low-density amorphous structure of InGaZnO4 at 5.53 grams per cubic centimetre, In atom (neighbours O at 2.05, 2.09, 2.10, 2.16 and 2.20 Å; nearest metal Ga at 3.00 Å; 4.78 Å from the defect) at an O vacancy holding one H (charge 0; as H on metal; the missing O was bonded to 3 In and 1 Zn; nearest metals In at 1.8 Å, Zn at 2.2 Å, In at 2.5 Å, In at 2.7 Å and In at 2.8 Å) by HSE06 on r²SCAN geometries (remark: a learned potential made the glass; it may ionize in a larger cell; this form is never the stable one in HSE06) => atomic s spin population ρs in the PAW sphere 0.002 electrons, atomic p spin population (PAW sphere) 0.000 electrons, atomic d spin population ρd within the PAW radius 0.000 electrons